With DSH, we obtain for I2BrF (space group C2/m) a calculated band gap of 2.6 eV.